[r2SCAN] amorphous oxide of In and Ga in the atomic ratio 3:1, O atom (bonded to 3 In and 1 Ga; 2.44 Å from the defect) at interstitial H (charge -1; as H on metal; nearest metals In at 1.9 Å, In at 1.9 Å, In at 2.4 Å, In at 3.1 Å and In at 3.2 Å) (remark: not checked against measurements; a learned potential made the glass; usually not the lowest form at this charge; without the cell's charged background, about 0.2 eV higher per unit of positive charge; with the core hole its sign may differ): initial-state O 1s binding-energy shift (relative to its element's mean in the defect-free film) = -0.13 eV, initial-state O 1s binding-energy shift (relative to the same atom without the defect) = -0.28 eV
[HSE06//r2SCAN+rVV10] F-substituted anatase TiO₂(001), with 5.5 O/nm² of the initially bare surface replaced by 2 F per O, removal of one surface atom as TiF4(g), 1.28 nm^2 surface supercell (remark: not checked against measurements; an upper bound; the starting surface has a lower form): removal energy (at the easiest site found, with any ligands taken from the surface) = 2.62 eV
[RPBE//rev-vdW-DF2] CH2 adsorbed on Si-terminated NiSi2(111) precovered with 3.5 CH3 per nm², 1.15 nm² cell (remark: the same calculation in rev-vdW-DF2 missed its lab check on clean surfaces): formation energy (against CH4(g) and H2(g)) = 1.49 eV, change in adsorption energy from the clean surface (positive if weaker) = 0.03 eV
[ωB97M-V//ωB97X-D3(BJ)] gaseous YEt2(NH2), name: amidodiethylyttrium: C 2p share of the orbital emptied by vertical ionization = 70 %, Y 4d share of the orbital emptied by vertical ionization = 12 %, H 1s share of the orbital emptied by vertical ionization = 8 %, C 2s share of the orbital emptied by vertical ionization = 5 %, share of the orbital emptied by vertical ionization that lies outside the free atoms' occupied shells = 4 %, root-mean-square radius of the orbital emptied by vertical ionization = 2.2 Å
[r2SCAN] an O vacancy in amorphous InGaZnO4 (cooled at 3 K/ps), Fermi level at the conduction band minimum, against ½O2 (remark: a learned potential made the glass; not checked against measurements): standard deviation over sites of the formation energy (charge +2) = 0.70 eV
[PBEsol on r2SCAN geometries] VN (vanadium(III) nitride) (P6̄m2, #187), Pt interstitial defect (remark: not checked against measurements; it pushes an atom of V off its site): solution energy (against bulk Pt) = 13.96 eV
[r2SCAN+rVV10] O-adsorbed Ir(111) (θ = 7.9 O/nm², initially adsorbate-free surface), removal of one surface atom as IrO2(g), 0.76 nm^2 surface supercell (remark: not checked against measurements; an upper bound): removal energy (at the easiest site found, with any ligands taken from the surface) = 6.52 eV
[HSE06-D3//r2SCAN+rVV10] Mo(CO)₆/r-SnO₂(110) (clean), molecular adsorption, coverage 0.78 nm⁻² (remark: not checked against measurements; depends on the slab's thickness): adsorption energy (negative if bound) = -1.16 eV
[RPBE on r2SCAN geometries] Ni3Si (Pm-3m), Os on Ni's site (remark: not checked against measurements): solution energy (against bulk Os and bulk Ni) = 1.19 eV
[rev-vdW-DF2] reaction W(C6H6)2(g) + 12 N2O(g) → W(s) + C6H6(g) + 6 CO2(g) + 3 H2(g) + 12 N2(g) (remark: this method missed its lab check, putting depositions too far uphill): electronic reaction energy = -29.38 eV, reaction free energy with each gas at 1 bar (200 °C) = -36.56 eV, reaction free energy with each gas at 1 bar (300 °C) = -37.85 eV, reaction free energy with each gas at 1 bar (400 °C) = -39.16 eV
[HSE06 ΔSCF] a-HfO₂ on a-In₃GaZn₂O₈, O atom (bonded to 3 In at 2.17 to 2.42 Å and 1 Hf at 2.21 Å; 5.0 Å from the defect's centre; 1.1 Å into the amorphous In3GaZn2O8 from the interface) at an O vacancy (charge 0; 0.1 Å into the amorphous HfO2 from the interface) in a stack (remark: atoms' shifts narrowly missed their lab check; one small model of the interface): core-level O 1s binding-energy shift (relative to the same atom without the defect) = 0.02 eV
[r2SCAN] Ni₂Si (dinickel silicide) (Pnma, #62), vacancy-assisted Na migration, substitutional on the Ni site, paired with a Ni vacancy, b < a < c setting: Bader charge of Na (at the transition state) = 0.74 e, magnetic moment of Na (at the transition state) = 0 μB, relaxation volume (at the transition state) = 7.6 Å³, shortest Na-Si distance (at the transition state) = 2.53 Å, shortest Na-Ni distance (at the transition state) = 2.54 Å
[r2SCAN] Pt (platinum) (Fm3̄m, #225), Br interstitial defect, ground-state configuration, Br adjacent to 4 Pt (remark: run without spin, though r2SCAN would give the crystal moments): vibrational energy ħω of Br in the fixed host (lowest of three modes) = 36 meV, vibrational energy ħω of Br in the fixed host (middle of three modes) = 36 meV, vibrational energy ħω of Br in the fixed host (highest of three modes) = 36 meV
[r2SCAN on HSE06 geometries] wurtzite GaN (P63mc), Be on Ga's site next to Ca on Ga's site, charge -1, spin 1/2, about C1 symmetry, nucleus: Ga with 4 N at 1.92 to 1.96 Å, 1.96 Å from the atom with the most spin (remark: the sign means little, as η is near 1): quadrupole coupling eQVzz/h of ⁶⁹Ga = -12.0 MHz
[r2SCAN] amorphous indium gallium zinc oxide with an atomic ratio of In:Ga:Zn = 10:1:1, O atom (bonded to 4 In at 2.09 to 2.35 Å), undefected host, quenched structure no. 6 (remark: such values missed their lab check; a learned potential made the glass): quadrupole coupling C_Q of ¹⁷O = -2.91 MHz, field-gradient asymmetry η = 0.66
[HSE06 on r2SCAN+rVV10 geometries] sodium- and scandium-codoped wurtzite ZnO, with 8.33% and 8.33% of cation sites occupied, respectively, fully relaxed, single Zn₄₀Na₄Sc₄O₄₈ SQS (remark: this method missed its lab check): computed band gap (counting any defect levels) = 2.65 eV